First-principles data

Compound & Symmetry & Case & Functional & Remark & a_iso(²⁷Al) [MHz] & ²⁷Al dipolar hyperfine coupling b (A∥ = a_iso + 2b) [MHz] \\
\hline
wurtzite AlN & P63mc & Li on Al's site next to S on N's site, charge 0, spin 1/2, about Cs symmetry, nucleus: Al with 4 N at 1.89 to 1.90 Å, 2.82 Å from the atom with the most spin & DFT-HSE06 & the isotropic part lacks core polarization & 6.39 & 0.39 \\
α-aluminum(III) oxide & R-3c & Tc substituting for Al (Tc_Al), charge 0, spin 1, about C1 symmetry, nucleus: Al with 6 O at 1.83 to 1.98 Å, 3.27 Å from the atom with the most spin & PBEsol on HSE06 geometries & the isotropic part lacks core polarization & 9.36 & 0.92 \\